| crystal | case | theory | remark | result |
|---|---|---|---|---|
| initially bare amorphous HfO2, after adsorbing 7.5 HF per nm² | 1.20 nm² cell | r2SCAN+rVV10 | a rebuilt layer, which a real surface needn't reach; one patch of a glass that a learned potential made | mean Bader charge before the modification (lifted surface Hf bonded to 4 F of the added atoms) 2.66 e; mean Bader charge after the modification (lifted surface Hf bonded to 4 F of the added atoms) 2.85 e; mean length of the intact back bonds to O before the modification (lifted surface Hf bonded to 4 F of the added atoms) 1.999 Å; mean length of the intact back bonds to O after the modification (lifted surface Hf bonded to 4 F of the added atoms) 2.200 Å |
| H-covered Cu(100) at a coverage of 3.9 H atoms/nm², starting from the clean surface | cell area 1.01 nm² | r2SCAN+rVV10 | - | mean Bader charge before the modification (surface Cu bonded to 1 H of the added atoms) -0.02 e; mean Bader charge after the modification (surface Cu bonded to 1 H of the added atoms) 0.06 e; mean length of the intact back bonds to Cu before the modification (surface Cu bonded to 1 H of the added atoms) 2.499 Å; mean length of the intact back bonds to Cu after the modification (surface Cu bonded to 1 H of the added atoms) 2.512 Å |
| 4H-SiC(0001), with one H on each top Si atom, after replacing 12.2 H per nm² by F | cell area 0.98 nm² | r2SCAN+rVV10 | a rebuilt layer, which a real surface needn't reach; on the hexagonally stacked one of this polytype's two terraces | mean Bader charge before the modification (surface Si bonded to 1 F of the added atoms) 2.87 e; mean Bader charge after the modification (surface Si bonded to 1 F of the added atoms) 3.04 e; mean length of the intact back bonds to C before the modification (surface Si bonded to 1 F of the added atoms) 1.879 Å; mean length of the intact back bonds to C after the modification (surface Si bonded to 1 F of the added atoms) 1.875 Å |
| initially bare AlN(10-10) surface at HBr coverage of 9.7 nm⁻² | cell area 0.93 nm² | r2SCAN+rVV10 | a rebuilt layer, which a real surface needn't reach | mean Bader charge before the modification (lifted surface Al bonded to 4 Br of the added atoms) 2.43 e; mean Bader charge after the modification (lifted surface Al bonded to 4 Br of the added atoms) 2.37 e |
| initially bare Ni(111), after adsorbing 6.4 H per nm² | 0.62 nm² cell | r2SCAN+rVV10 | - | mean Bader charge before the modification (surface Ni bonded to 1 H of the added atoms) -0.04 e; mean Bader charge after the modification (surface Ni bonded to 1 H of the added atoms) 0.06 e; mean length of the intact back bonds to Ni before the modification (surface Ni bonded to 1 H of the added atoms) 2.446 Å; mean length of the intact back bonds to Ni after the modification (surface Ni bonded to 1 H of the added atoms) 2.447 Å |
| H-covered Al(111) at a coverage of 1.2 H atoms/nm², starting from the clean surface | cell area 0.83 nm² | r2SCAN+rVV10 | - | mean Bader charge before the modification (surface Al bonded to 1 H of the added atoms) 0.01 e; mean Bader charge after the modification (surface Al bonded to 1 H of the added atoms) 0.35 e; mean length of the intact back bonds to Al before the modification (surface Al bonded to 1 H of the added atoms) 2.833 Å; mean length of the intact back bonds to Al after the modification (surface Al bonded to 1 H of the added atoms) 2.845 Å |
| Ir(111), with a quarter layer of O in fcc hollows (2×2), after adsorbing 15.7 Cl per nm² | 1.02 nm² cell | r2SCAN+rVV10 | a rebuilt layer, which a real surface needn't reach | mean Bader charge before the modification (surface Ir bonded to 1 Cl of the added atoms) 0.15 e; mean Bader charge after the modification (surface Ir bonded to 1 Cl of the added atoms) 0.26 e; mean length of the intact back bonds to Ir, O before the modification (surface Ir bonded to 1 Cl of the added atoms) 2.690 Å; mean length of the intact back bonds to Ir, O after the modification (surface Ir bonded to 1 Cl of the added atoms) 2.673 Å |
| hydroxylated α-Al2O3(0001), with 15.3 bridging OH per nm², after replacing 10.2 OH per nm² by F | 1.37 nm² cell | r2SCAN+rVV10 | - | mean Bader charge before the modification (surface Al bonded to 2 F of the added atoms) 2.60 e; mean Bader charge after the modification (surface Al bonded to 2 F of the added atoms) 2.61 e; mean length of the intact back bonds to O before the modification (surface Al bonded to 2 F of the added atoms) 1.900 Å; mean length of the intact back bonds to O after the modification (surface Al bonded to 2 F of the added atoms) 1.885 Å |
| initially bare InP(110) surface at HF coverage of 0.7 nm⁻² | cell area 1.47 nm² | r2SCAN+rVV10 | - | mean Bader charge before the modification (surface P bonded to 1 H of the added atoms) -0.82 e; mean Bader charge after the modification (surface P bonded to 1 H of the added atoms) -0.15 e; mean length of the intact back bonds to In before the modification (surface P bonded to 1 H of the added atoms) 2.528 Å; mean length of the intact back bonds to In after the modification (surface P bonded to 1 H of the added atoms) 2.581 Å |
| N-covered Ru(0001) at a coverage of 7.9 N atoms/nm², starting from the clean surface | cell area 0.76 nm² | r2SCAN+rVV10 | - | mean Bader charge before the modification (surface Ru bonded to 1 N of the added atoms) -0.06 e; mean Bader charge after the modification (surface Ru bonded to 1 N of the added atoms) 0.30 e; mean length of the intact back bonds to Ru before the modification (surface Ru bonded to 1 N of the added atoms) 2.656 Å; mean length of the intact back bonds to Ru after the modification (surface Ru bonded to 1 N of the added atoms) 2.658 Å |
| Si0.5Ge0.5(100) with 1.6 O atoms per nm² adsorbed onto its 2×1 phase of doubly Cl-occupied dimers (one Cl on each atom) | cell area 1.23 nm² | r2SCAN+rVV10 | a rebuilt layer, which a real surface needn't reach; one random arrangement of the alloy | mean Bader charge before the modification (surface Ge bonded to 1 O of the added atoms) 0.44 e; mean Bader charge after the modification (surface Ge bonded to 1 O of the added atoms) 1.10 e; mean length of the intact back bonds to Ge before the modification (surface Ge bonded to 1 O of the added atoms) 2.447 Å; mean length of the intact back bonds to Ge after the modification (surface Ge bonded to 1 O of the added atoms) 2.433 Å |
| F adsorbed on clean diamond C(100)-2×1 with unbuckled dimers, 7.9 atoms/nm² | cell area 1.01 nm² | r2SCAN+rVV10 | r2SCAN+rVV10's magnetism here may be an artefact | mean Bader charge before the modification (surface C bonded to 1 F of the added atoms) -0.04 e; mean Bader charge after the modification (surface C bonded to 1 F of the added atoms) 0.64 e; mean length of the intact back bonds to C before the modification (surface C bonded to 1 F of the added atoms) 1.469 Å; mean length of the intact back bonds to C after the modification (surface C bonded to 1 F of the added atoms) 1.561 Å |
| initially clean monoclinic ZrO2(-111) with 10.5 HBr per nm² adsorbed | cell area 1.33 nm² | r2SCAN+rVV10 | a rebuilt layer, which a real surface needn't reach | mean Bader charge before the modification (surface Zr bonded to 1 Br of the added atoms) 2.65 e; mean Bader charge after the modification (surface Zr bonded to 1 Br of the added atoms) 2.66 e; mean length of the intact back bonds to O before the modification (surface Zr bonded to 1 Br of the added atoms) 2.139 Å; mean length of the intact back bonds to O after the modification (surface Zr bonded to 1 Br of the added atoms) 2.148 Å |
| H-covered Mo(110) at a coverage of 1.2 H atoms/nm², starting from the clean surface | cell area 0.84 nm² | r2SCAN+rVV10 | - | mean Bader charge before the modification (surface Mo bonded to 1 H of the added atoms) -0.07 e; mean Bader charge after the modification (surface Mo bonded to 1 H of the added atoms) 0.09 e; mean length of the intact back bonds to Mo before the modification (surface Mo bonded to 1 H of the added atoms) 2.695 Å; mean length of the intact back bonds to Mo after the modification (surface Mo bonded to 1 H of the added atoms) 2.708 Å |
| hydroxylated anatase TiO2(001) [4.7 terminal OH nm⁻², 3.1 OH nm⁻² → Cl] | cell area 1.28 nm² | r2SCAN+rVV10 | - | mean Bader charge before the modification (surface Ti bonded to 1 Cl of the added atoms) 2.31 e; mean Bader charge after the modification (surface Ti bonded to 1 Cl of the added atoms) 2.27 e; mean length of the intact back bonds to O before the modification (surface Ti bonded to 1 Cl of the added atoms) 1.916 Å; mean length of the intact back bonds to O after the modification (surface Ti bonded to 1 Cl of the added atoms) 1.916 Å |
| H-terminated Si(100)-(2×1), one H per dimer atom, with 2.5 HCl per nm² adsorbed | cell area 1.18 nm² | r2SCAN+rVV10 | a rebuilt layer, which a real surface needn't reach | mean Bader charge before the modification (surface Si bonded to 1 H of the added atoms) 0.45 e; mean Bader charge after the modification (surface Si bonded to 1 H of the added atoms) 1.18 e; mean length of the intact back bonds to Si before the modification (surface Si bonded to 1 H of the added atoms) 2.358 Å; mean length of the intact back bonds to Si after the modification (surface Si bonded to 1 H of the added atoms) 2.343 Å |
| initially bare β-Si3N4(10-10), after adsorbing 4.5 HCl per nm² | 1.32 nm² cell | r2SCAN+rVV10 | a rebuilt layer, which a real surface needn't reach | mean Bader charge before the modification (surface Si bonded to 1 Cl of the added atoms) 3.12 e; mean Bader charge after the modification (surface Si bonded to 1 Cl of the added atoms) 3.17 e; mean length of the intact back bonds to N before the modification (surface Si bonded to 1 Cl of the added atoms) 1.666 Å; mean length of the intact back bonds to N after the modification (surface Si bonded to 1 Cl of the added atoms) 1.723 Å |
| H-covered Rh(111) at a coverage of 1.3 H atoms/nm², starting from the clean surface | cell area 0.75 nm² | r2SCAN+rVV10 | its electronic state is in doubt; r2SCAN+rVV10's magnetism here may be an artefact | mean Bader charge before the modification (surface Rh bonded to 1 H of the added atoms) -0.05 e; mean Bader charge after the modification (surface Rh bonded to 1 H of the added atoms) 0.01 e; mean length of the intact back bonds to Rh before the modification (surface Rh bonded to 1 H of the added atoms) 2.668 Å; mean length of the intact back bonds to Rh after the modification (surface Rh bonded to 1 H of the added atoms) 2.683 Å |
| GaN (10-10) surface, bare before adsorption, with 6.1 × 10¹⁴ F atoms/cm² adsorbed | cell area 0.99 nm² | r2SCAN+rVV10 | a rebuilt layer, which a real surface needn't reach | mean Bader charge before the modification (lifted surface Ga bonded to 4 F of the added atoms) 1.55 e; mean Bader charge after the modification (lifted surface Ga bonded to 4 F of the added atoms) 2.00 e |
| restructured bare (010) surface of β-Ga2O3 following adsorption of 7.3 hydrogen atoms per square nanometer | cell area 1.37 nm² | r2SCAN+rVV10 | a rebuilt layer, which a real surface needn't reach | mean Bader charge before the modification (surface Ga bonded to 1 H of the added atoms) 1.91 e; mean Bader charge after the modification (surface Ga bonded to 1 H of the added atoms) 1.70 e; mean length of the intact back bonds to O before the modification (surface Ga bonded to 1 H of the added atoms) 1.925 Å; mean length of the intact back bonds to O after the modification (surface Ga bonded to 1 H of the added atoms) 1.927 Å |
| initially bare MgO(100) surface at HF coverage of 5.7 nm⁻² | cell area 1.41 nm² | r2SCAN+rVV10 | a rebuilt layer, which a real surface needn't reach | mean Bader charge before the modification (lifted surface Mg bonded to 2 F of the added atoms) 1.74 e; mean Bader charge after the modification (lifted surface Mg bonded to 2 F of the added atoms) 1.76 e; mean length of the intact back bonds to O before the modification (lifted surface Mg bonded to 2 F of the added atoms) 2.098 Å; mean length of the intact back bonds to O after the modification (lifted surface Mg bonded to 2 F of the added atoms) 1.972 Å |
| initially bare CoSi2(111), ending in a Si-Co-Si trilayer, after adsorbing 3.6 F per nm² | cell area 1.10 nm² | r2SCAN+rVV10 | - | mean Bader charge before the modification (surface Si bonded to 1 F of the added atoms) 0.41 e; mean Bader charge after the modification (surface Si bonded to 1 F of the added atoms) 1.21 e; mean length of the intact back bonds to Co before the modification (surface Si bonded to 1 F of the added atoms) 2.264 Å; mean length of the intact back bonds to Co after the modification (surface Si bonded to 1 F of the added atoms) 2.295 Å |
| MoS2 (monolayer) after 1:2 replacement of sulfur by oxygen (8.6 S nm⁻² replaced) | cell area 1.40 nm² | r2SCAN+rVV10 | a rebuilt layer, which a real surface needn't reach | mean Bader charge before the modification (surface S bonded to 4 O of the added atoms) -0.66 e; mean Bader charge after the modification (surface S bonded to 4 O of the added atoms) 3.86 e |
| initially bare NiSi(010), in the setting Pnma, whose b is the shortest axis, after adsorbing 3.5 I per nm² | 1.13 nm² cell | r2SCAN+rVV10 | a rebuilt layer, which a real surface needn't reach; the starting surface has a lower form | mean Bader charge before the modification (surface Si bonded to 1 I of the added atoms) 0.28 e; mean Bader charge after the modification (surface Si bonded to 1 I of the added atoms) 0.57 e; mean length of the intact back bonds to Ni, Si before the modification (surface Si bonded to 1 I of the added atoms) 2.357 Å; mean length of the intact back bonds to Ni, Si after the modification (surface Si bonded to 1 I of the added atoms) 2.351 Å |
| hydroxylated rutile SnO2(110), with 4.7 terminal OH and 4.7 bridging OH per nm², after adsorbing 0.8 HCl per nm² | cell area 1.29 nm² | r2SCAN+rVV10 | sensitive to the slab's thickness | mean Bader charge before the modification (surface Sn bonded to 1 Cl of the added atoms) 2.60 e; mean Bader charge after the modification (surface Sn bonded to 1 Cl of the added atoms) 2.54 e; mean length of the intact back bonds to O before the modification (surface Sn bonded to 1 Cl of the added atoms) 2.078 Å; mean length of the intact back bonds to O after the modification (surface Sn bonded to 1 Cl of the added atoms) 2.067 Å |
| initially bare cubic TaN(100), after replacing 2.6 N per nm² by 3 Cl each | 0.77 nm² cell | r2SCAN+rVV10 | r2SCAN+rVV10's magnetism here may be an artefact; the starting surface has a lower form | mean Bader charge before the modification (surface Ta bonded to 1 Cl of the added atoms) 1.90 e; mean Bader charge after the modification (surface Ta bonded to 1 Cl of the added atoms) 1.84 e; mean length of the intact back bonds to N before the modification (surface Ta bonded to 1 Cl of the added atoms) 2.182 Å; mean length of the intact back bonds to N after the modification (surface Ta bonded to 1 Cl of the added atoms) 2.194 Å |
| a rearranged form of amorphous SiO2 with OH, after adsorbing 1.4 HCl per nm² | 1.45 nm² cell | r2SCAN+rVV10 | a rebuilt layer, which a real surface needn't reach; one patch of a glass that a learned potential made | mean Bader charge before the modification (surface Si bonded to 1 Cl of the added atoms) 3.35 e; mean Bader charge after the modification (surface Si bonded to 1 Cl of the added atoms) 3.29 e; mean length of the intact back bonds to O before the modification (surface Si bonded to 1 Cl of the added atoms) 1.634 Å; mean length of the intact back bonds to O after the modification (surface Si bonded to 1 Cl of the added atoms) 1.623 Å |
| H-covered Pt(111) at a coverage of 15.0 H atoms/nm², starting from the clean surface | cell area 0.80 nm² | r2SCAN+rVV10 | a rebuilt layer, which a real surface needn't reach; r2SCAN+rVV10's magnetism here may be an artefact | mean Bader charge before the modification (surface Pt bonded to 1 H of the added atoms) -0.05 e; mean Bader charge after the modification (surface Pt bonded to 1 H of the added atoms) 0.03 e; mean length of the intact back bonds to Pt before the modification (surface Pt bonded to 1 H of the added atoms) 2.780 Å; mean length of the intact back bonds to Pt after the modification (surface Pt bonded to 1 H of the added atoms) 2.799 Å |
| Cl-covered W(110) at a coverage of 14.2 Cl atoms/nm², starting from the clean surface | cell area 0.85 nm² | r2SCAN+rVV10 | a rebuilt layer, which a real surface needn't reach | mean Bader charge before the modification (lifted surface W bonded to 6 Cl of the added atoms) -0.07 e; mean Bader charge after the modification (lifted surface W bonded to 6 Cl of the added atoms) 2.20 e |